Computed values

Within r2SCAN+D3(BJ), substitutional Al on the Zn site (Al_Zn) (8-fold site) in hexagonal Zn9Cu2Ca (P6/mmm, hexagonal) (1 in 27) is found to have a DOS within ~0.4 eV of E_F of 0.223 states/eV per atom.
A neutral Mg-on-Sn antisite defect (Mg_Sn) in tetragonal SnLaMg (P4/nmm, tetragonal) (24-atom cell) was studied in mBEEF, where its DOS within ~0.4 eV of E_F equals 0.754 states/eV per atom.
S substituting for Se (site 2 of 4) in NbMo3Se8 (P-6m2) (1 in 24) was studied in r2SCAN+D3(BJ), where its cell parameter a equals 3.335 Å, its c-axis lattice parameter equals 25.83 Å, its ⟨d⟩ from the doped site to its 3 NNs equals 2.411 Å and its relative change in volume per atom equals -0.491 %.
Within GGA-PBEsol, monoclinic Mo8WTa2 (C2/m, monoclinic) is found to have a DOS within ~0.4 eV of E_F of 0.514 states/eV per atom, a Voigt–Reuss–Hill shear modulus of 122.4 GPa, a Hill-averaged Young's modulus of 319.1 GPa, a polycrystalline Poisson's ratio ν (Hill average) of 0.304, a longitudinal sound velocity v_l (polycrystalline) of 5.869 km s⁻¹ and a shear sound speed (polycrystalline) of 3.116 km s⁻¹.
Te substituting for I (site 1 of 2) in CsRb2YI6 (R3) (1 in 18) was studied in RS-DDH (remark: doubtful), where its theoretical largest spacing between adjacent energy levels near the Fermi level equals 2.919 eV.
Within SOGGA, a film, in (110) orientation, of Cu5Mg (about 10 Å thick ({311} on the underlying cubic axes), with Pd for the outermost Cu) is found to have a work function of 4.68 eV.
Within GGA-PBEsol, a neutral Y vacancy (V_Y) (12-fold site) in tetragonal Cu2AgY5 (I4/mcm, tetragonal) (32-atom cell) is found to have a DOS within ~0.4 eV of E_F of 1.198 states/eV per atom.
Within HSE, a neutral Sc-on-La antisite in LaScCu4 (P6/mmm) (24-atom cell) is found to have a DOS within ~0.4 eV of E_F of 0.587 states/eV per atom.
Within PBE0, substitutional As on the Sb site (As_Sb) (8-fold site) in triclinic InNaSb (P1, triclinic) (1 in 12) (remark: doubtful) is found to have a theoretical largest spacing between adjacent energy levels near the Fermi level of 0.825 eV and a theoretical electronic gap between occupied and empty levels of 0.825 eV.
The (110) surface plane of cubic CrW (Pm-3m, cubic) (10.6 Å film) was studied in HSE12, where its work function equals 5.06 eV.
Sn substituting for Hf in HfB2 (P-3m1) (1 in 18) was studied in r²SCAN, where its DOS within ~0.4 eV of E_F equals 0.109 states/eV per atom.
Within optPBE-vdW, the (010) surface plane of orthorhombic Pd2YbSi (Pnma, orthorhombic) (3.4 Å film) is found to have a work function of 4.73 eV.